DFT results

When a Ba–N defect pair (Ba_Hf–N_O) in monoclinic HfO2 (No. 14) is calculated with HSE06 (remark: the host may rearrange around Ba_Hf(0)), the E_bind (Ba_Hf^0 + N_O^2+ ⇌ (Ba_Hf–N_O)^2+, > 0 is attractive) is 3.09 eV.